DFT results

Y on Zn's site in Zn4SeS3 [P-43m] (an ordered alloy) was studied in DD-RSH-CAM (remark: a charge may not be stable; this method missed its lab check on levels), where its emission width at 300 K (hole capture at charge 0) equals 0.48 eV. Bi incorporated on the Ce sublattice in ceria (CeO2) was studied in DD-RSH-CAM (remark: a charge may not be stable; this method missed its lab check on levels), where its emission width at 300 K (electron capture at charge 0) equals 0.64 eV. Sb incorporated on the Se sublattice in ordered Mg0.5Zn0.5Se [P-4m2, tetragonal] (alloy with ordered site occupancies) was studied in HSE06 hybrid DFT (remark: not checked against measurements), where its emission width at 300 K (hole capture at charge -1) equals 0.38 eV. Ru incorporated on the In sublattice in ordered In0.5Al0.5P [P-4m2, tetragonal] was studied in DD-RSH-CAM, where its emission width at 300 K (hole capture at charge -1) equals 0.26 eV. Within DD-RSH-CAM, vanadium incorporated on the Al sublattice in AlSb (remark: this method missed its lab check on levels) is found to have an emission width at 300 K (electron capture at charge 0) of 0.23 eV. Within DD-RSH-CAM, interstitial Mo in rhombohedral BaTiO3 [R3m] (remark: a lower state may be missing; a charge may not be stable; the guest may have taken a host atom's site; this method missed its lab check on levels) is found to have an emission width at 300 K (hole capture at charge +4) of 0.72 eV. Re incorporated on the Al sublattice in Al7BN8 [Cm, monoclinic] (ordered compound, not a random alloy, Wyckoff site 4b, 4 × N at d_avg = 1.90 Å) was studied in DD-RSH-CAM, where its emission width at 300 K (hole capture at charge +1) equals 0.72 eV. A Fe interstitial defect in ordered In0.25Al0.75P [P-43m, cubic] (alloy with ordered site occupancies) was studied in DD-RSH-CAM (remark: a lower state may be missing; this method missed its lab check on levels), where its emission width at 300 K (hole capture at charge +1) equals 0.31 eV. Ca on Al's site in α-AlF3 [R-3c] was studied in HSE06 hybrid DFT (remark: not checked against measurements), where its emission width at 300 K (electron capture at charge 0) equals 1.09 eV. Within DD-RSH-CAM, Pt incorporated on the In sublattice in ordered In0.125Al0.875N [Cm, monoclinic] (alloy with ordered site occupancies) is found to have an emission width at 300 K (hole capture at charge -1) of 0.56 eV. Within DD-RSH-CAM, Bi incorporated on the B sublattice in zinc-blende BN (remark: not converged with the cell's size) is found to have an emission width at 300 K (hole capture at charge +1) of 0.67 eV. Within HSE06 hybrid DFT, Bi incorporated on the Se sublattice in ordered Mg0.125Zn0.875Se [F-43m, cubic] (ordered alloy, 16e Wyckoff site, 4-fold Zn coordination, average bond length 2.47 Å) (remark: not checked against measurements) is found to have an emission width at 300 K (hole capture at charge -1) of 0.32 eV.